Calculated properties

r²SCAN+rVV10 gives a single Al adatom on Al(111) with Ni in a quarter of its top layer (remark: a lower site may have been missed; the adatom is metastable, as it's lower once it enters or rearranges the surface; the adatom is partly embedded, or the surface buckles under it; the clean slab's structure differs between functionals; the added element's arrangement is assumed) a shortest adatom–Al bond length at the global-minimum site of 2.53 Å, a vertical adatom height in the most favourable adsorption site, referenced to the clean surface's outermost atom of 1.59 Å and an absolute Hirshfeld spin moment of the adatom at its most stable site of 0.00 μ_B.